DFT results

Calculations on Al4 O9 Rh2 (space group P-3c1, trigonal) (temperature: 300) with HSE yield a lattice thermal conductivity along c at 300 K by the Boltzmann equation in HSE06 of 25.50 W/(m K).
Calculations on 2H-tungsten diselenide (temperature: 300) with HSE06+D3 yield a lattice thermal conductivity along c at 300 K by the Boltzmann equation in HSE06 of 6.66 W/(m K). When it is measured, the thermal conductivity is 2 W/(m K) (along c, bulk).
Calculations on osarsite (OsAsS) (space group P21/c, monoclinic) (temperature: 300) with HSE yield a lattice thermal conductivity along c at 300 K by the Boltzmann equation in HSE06 of 50.68 W/(m K).
With HSE, we obtain for CsTa3O8 (space group Cmcm) (temperature: 300) a lattice thermal conductivity along c at 300 K by the Boltzmann equation in HSE06 of 2.27 W/(m K).
Calculations on Be1 S2 Zn1 (space group I-42d, tetragonal) (temperature: 300) with HSE yield a lattice thermal conductivity along c at 300 K by the Boltzmann equation in HSE06 of 20.88 W/(m K).
With HSE, we obtain for Al2CS (space group I-42d) (temperature: 300) a lattice thermal conductivity along c at 300 K by the Boltzmann equation in HSE06 of 67.26 W/(m K).
Calculations on Cd1 Ge1 Rb2 Te4 (space group I-42m, tetragonal) (temperature: 300) with HSE yield a lattice thermal conductivity along c at 300 K by the Boltzmann equation in HSE06 of 1.15 W/(m K).
With HSE, we obtain for Al2 As5 Cu1 Si2 (space group P1, triclinic) (temperature: 300) a lattice thermal conductivity along c at 300 K by the Boltzmann equation in HSE06 of 21.77 W/(m K).
With HSE, we obtain for B2O3 (space group Imm2) (temperature: 300) a lattice thermal conductivity along c at 300 K by the Boltzmann equation in HSE06 of 107.86 W/(m K). Experimentally, B2O3 (amorphous) has a thermal conductivity of 0.52 W/(m K) (298 K, hot-wire).
With HSE, we obtain for 4H-ZnS (space group P63mc) (temperature: 300) a lattice thermal conductivity along c at 300 K by the Boltzmann equation in HSE06 of 29.67 W/(m K). In the lab, ZnS (phase not stated) shows a thermal conductivity of 27 W/(m K) (grade ZnS(m)).